DFT results

At the PBEsol ΔSCF on r2SCAN+rVV10 geometries level, a C atom (in C2H6InO3; bonded to 3 H and O) of the adsorbed product of the step O-InMe2* + O3 → O-InMe(OOOMe)* (earlier: InMe3 binds at O-H and loses Me as CH4) on silanol-terminated SiO2 (α-cristobalite, (101) face) with 4.9 single ≡Si–OH sites per nm² (coverage 0.61 per nm²) (remark: not checked against measurements; the product may have lower forms) shows an EB(C 1s) − EB(C 1s, C bonded to 3 H and In in gas-phase InMe3) of 2.50 eV. At the PBEsol ΔSCF on r2SCAN+rVV10 geometries level, a C atom (bonded to 2 C and O) of intact adsorbed acetylacetone (enol) on clean monoclinic HfO2(001) slab (coverage 0.95 per nm²) (remark: not checked against measurements; the surface is metastable, as it has a lower form; at best metastable, as a reacted form is lower; a bond of the surface opens) shows an EB(C 1s) − EB(C 1s of Hacac gas, site bonded to O and 2 C with heavy atoms at 1.31, 1.38 and 1.49 Å) of -1.00 eV.